First-principles data

crystal  space group  theory  remark  net magnetic moment μ [μ_B/atom]
La4Si2O7S3  I41/amd  DFT (r2SCAN)  -  0.0
Al3AsS6  P63  DFT (r2SCAN)  -  0.0
Mg3As2I12  P2  hybrid DFT (HSE06)  -  0.0
Dy2V2O7  Fd-3m  r²SCAN+U  4f moments left out  0.2
Fe4O5  Cmcm  r²SCANh  the magnetic order is undecided  0.5
NaMgBi  P4/nmm  r²SCAN+rVV10  -  0.0
Zn5BeSe4Br4  Cmm2  hybrid DFT (HSE06)  -  0.0
Pd2Se3  Pmmn  r²SCAN+rVV10  -  0.0
GaN3  I4/mcm  hybrid DFT (HSE06)  -  0.0
PdAl4  Ccce  DFT (r2SCAN)  -  0.0
Ni2InP  Pmmn  DFT (PBEsol)  -  0.0
InAlS3  P61  DFT (r2SCAN)  -  0.0
FeSb(P2O7)2  Pna21  r²SCAN+U  -  0.0
Ca3CdO4  I4/mmm  DFT (r2SCAN)  -  0.0
MnZn3  Pnma  DFT (r2SCAN)  -  0.0
Be5Se4S  P3m1  r²SCAN+rVV10  -  0.0